According to MACE-MPA-0 (machine-learned potential), Ga3Al3N5As (Cm) (+2% biaxial strain in the (001) plane, other dimensions held) has a strain energy of 10.27 meV/atom and a half-trace of the in-plane stress tensor (compression negative) of 6.157 GPa.

According to SevenNet-l3i5+D3(BJ) (machine-learned potential), Sc₅InN₆ (#10) has a volume of 11 Å³ per atom.

At the PET-OMat-S (machine-learned potential) level, GeSi₂ (#8) shows a volume of 21 Å³ per atom.

At the AM05 level, Y2HfZrO7 (Cm) (remark: doubtful: it includes the strain energy of another functional's geometry) shows an E_f of -3.6 eV per atom.

At the HSE06 hybrid DFT level, LaGdO₂Se (#156) shows a largest local spin magnetic moment μ_spin of 6.855 μ_B.

Experiment gives BaSnF4 (tetragonal, P4/nmm) a density of 5.15 g/cm³ (X-ray density). At the GGA-PBEsol level, barium tin tetrafluoride (#166) shows a density of 5.163 g cm⁻³, a mean nearest-neighbour distance of 2.527 Å, a cell parameter a of 4.253 Å, a c lattice constant of 20.45 Å and an average of the 8 shortest interatomic distances from the Ba site of 2.640 Å.

According to r2SCAN meta-GGA, alpha-Si3N4 (P31c) (-3% uniaxial strain along [1-100], other dimensions held) has a strain energy of 13.17 meV/atom and an applied uniaxial stress (σ > 0 for tension) of -13.47 GPa.

Measurements on CdSe (F-43m) find a band gap of 1.68 eV (zincblende, 300 K, direct). At the r2SCAN meta-GGA level, zinc-blende CdSe (F-43m) shows a theoretical VBM–CBM gap of 1.0 eV.